Crystal & Symmetry & System & Functional & Remark & Result \\
\hline
hexagonal Y3Rh2PdIn3 & P-62m, hexagonal & (10-10) face, 19.4 Å thick & r2SCAN & - & workfunction 3.3 eV \\
Sr3MgAl8 & R3m & neutral Mg vacancy, 48-atom cell, from the pure elements & PBEsol & doubtful & formation energy E_f 0.8 eV \\
monoclinic LaScGeO5 & C2/c, monoclinic & substitutional S impurity at the O site (site 1 of 3), 3.33% S doping & HSE06 & - & theoretical largest spacing between adjacent energy levels near the Fermi level 3.953 eV; theoretical energy gap between occupied and unoccupied states 3.953 eV \\
Sc2SbSe & P-6m2 & - & r²SCAN+D3(BJ)-ATM & - & average DOS within approximately ±0.4 eV of the Fermi level 0.472 states/eV per atom \\
tetragonal LaZrGe & P4/nmm, tetragonal & neutral Ge vacancy, calculated in a cell of 24 atoms & vdW-DF3-opt2 & - & average DOS within approximately ±0.4 eV of the Fermi level 1.263 states/eV per atom \\
trigonal Zr6VSb2 & P31m, trigonal & - & PBEsol+DMFT & - & largest persistent d-electron local moment in the paramagnet 0.287 μ_B; largest instantaneous d-electron local moment 1.928 μ_B \\
orthorhombic Sc2HfZr3Al6 & Imm2, orthorhombic & - & r2SCAN & - & cell volume per atom 19 Å^3/atom \\
CaMnF6 & C2/m & (010) surface, 14.3 Å film & r2SCAN & - & ionization potential (IP) 8.1 eV \\
orthorhombic AgCo2GaF8 & Cmmm, orthorhombic & substitutional Zn impurity at the Ag site, 1/4 substitution & r2SCAN & not the ground state & cell length a 6.693 Å; unit cell dimension b 6.771 Å; unit-cell parameter c 6.516 Å; average distance from the dopant site to its 6 nearest neighbors 2.054 Å; change in cell volume per atom -1.559 % \\
monoclinic Ag6Al & C2/m, monoclinic & (0 0 1) face, 12.6 Å thick & vdW-DF2 & - & average DOS within approximately ±0.2 eV of the Fermi level 0.270 states/eV per atom \\
LiSc2NbO6 & R3 & W substituting for Nb, 1 in 4 & WC & - & net spin magnetic moment per cell 1 μ_B \\
tetragonal Ac3O4I & P4/mmm, tetragonal & neutral I vacancy, calculated in a cell of 32 atoms & HSE06 & doubtful & theoretical largest spacing between adjacent energy levels near the Fermi level 2.302 eV; net spin magnetic moment per cell 0.500 μ_B; highest spin moment of any atom 0.010 μ_B \\
purple gold & - & slab cut parallel to the (311) plane, approx. thickness 13 Å, In instead of the outermost Al & HSE06 & - & theoretical band gap 0.0 eV \\
monoclinic KNaZn3O4 & Cm, monoclinic & neutral Na antisite on the Zn site (site 2 of 3), calculated in a cell of 27 atoms & LAK & - & net spin magnetic moment per cell 0.975 μ_B; highest spin moment of any atom 0.266 μ_B \\
CaInGaF6 & P312 & - & SevenNet-0 (machine-learned potential) & - & ΔE_f -2.8 eV per atom \\
LaPt6Ga4 & P-6m2 & Hg substituting for Ga (9-fold site), 1 in 12 & MS-PBEl & doubtful: it includes the strain energy of another functional's geometry & energy of substitution 2.8 eV \\
monoclinic IrRhPt4Al8 & P2/m, monoclinic & - & r2SCAN & - & cell volume per atom 15 Å^3/atom \\
monoclinic Sc3PdAg3O8 & C2/m, monoclinic & neutral O vacancy (next to 1 Ag, 1 Pd and 2 Sc), calculated in a cell of 30 atoms & HSE06 & - & theoretical largest spacing between adjacent energy levels near the Fermi level 1.932 eV; theoretical energy gap between occupied and unoccupied states 1.932 eV \\
tetragonal Cd2Zn3S4Se & I-4m2, tetragonal & - & PBEsol & doubtful & ε(0) 10 \\
tetragonal NbSiSe & P4/nmm, tetragonal & neutral Se vacancy, 48-atom cell, chemical potentials of the pure elements & SevenNet-l3i5 (machine-learned potential) & doubtful: it includes the strain energy of another functional's geometry & formation energy E_f 3.0 eV \\
cubic YAuAgIn & F-43m, cubic & - & PET-OMAD-S (machine-learned potential) & - & modulus of rigidity (Hill average) 25.15 GPa; VRH Young's modulus 69.10 GPa; C11 108.3 GPa; C12 82.86 GPa; C44 39.53 GPa; ν_VRH 0.374 \\
AlB2-type MgB2 & P6/mmm & Ge substituting for Mg, 1 in 8 & HSE06 & - & energy of substitution 2.1 eV \\
tetragonal V5Mo4 & I4/mmm, tetragonal & (1 1 0) face, 19.3 Å thick & HSE06 & doubtful: it includes the strain energy of another functional's geometry & E_surf 3.0 J m-2 \\
tetragonal Rb2N3I & P4/mbm, tetragonal & substitutional Br impurity at the I site, 1/8 substitution & HSE06 & - & theoretical largest spacing between adjacent energy levels near the Fermi level 5.141 eV; theoretical energy gap between occupied and unoccupied states 5.141 eV \\